{"compound": "NiPt2Cu3", "space_group": "No. 47", "method": "EAM (force field)", "shear modulus (Hill average) [GPa]": 48.62, "Young's modulus (Hill average) [GPa]": 132.8, "Poisson's ratio (Hill average)": 0.366, "longitudinal speed of sound in a polycrystal [km/s]": 3.973, "transverse speed of sound in a polycrystal [km/s]": 1.829, "elastic Debye temperature [K]": 266.6}
{"compound": "β-Zn2V2O7", "space_group": "No. 12", "system": "-4.5% biaxial strain in the (001) plane", "method": "GLLB-SC", "hole mass (harmonic mean over directions) [m_e]": 2.977}
{"compound": "PNi2GaO6", "space_group": "No. 146", "method": "MACE-MPA-0 (machine-learned potential)", "shear modulus (Hill average) [GPa]": 85.92, "Young's modulus (Hill average) [GPa]": 225.4, "elastic constant C11 [GPa]": 393.0, "elastic constant C12 [GPa]": 174.3, "elastic constant C13 [GPa]": 101.7, "elastic constant C33 [GPa]": 292.6}
{"compound": "MgSc2Te4", "space_group": "No. 166", "method": "r2SCAN+D3(BJ)", "elastic constant C13 [GPa]": 14.01, "elastic constant C33 [GPa]": 48.17, "elastic constant C44 [GPa]": 15.35, "Poisson's ratio (Hill average)": 0.227, "longitudinal speed of sound in a polycrystal [km/s]": 3.484, "transverse speed of sound in a polycrystal [km/s]": 2.071}
{"compound": "WRu3CoSi5", "space_group": "No. 99", "method": "LDA", "remark": "doubtful: it includes the strain energy of another functional's geometry", "formation energy [eV per atom]": -0.5}
{"compound": "CdHgSSe", "space_group": "P3m1", "system": "-2.4% biaxial strain in the (0001) plane, other dimensions held", "method": "MACE-MPA-0 (machine-learned potential)", "remark": "without LO-TO splitting", "highest zone-center phonon [cm⁻¹]": 242}
{"compound": "La2Co2SiGeP2", "space_group": "No. 11", "system": "no spin", "method": "HSE06", "density of states within about 0.4 eV of the Fermi level [states/eV per atom]": 0.299}
{"compound": "Co2AuAl4", "space_group": "Imm2", "method": "HSE03", "volume [Å³ per atom]": 14}